| compound | symmetry | functional | result |
|---|---|---|---|
| Hg2I3Cl | Pmm2 | r2SCAN+rVV10 | electron mass (along b) 0.19 m_e; electron mass (along a) 0.24 m_e; electron mass (along c) 0.27 m_e |
| trigonal IrFe8Mo3 | P3m1 | r²SCAN | site moments (Ir) 0.39 μB |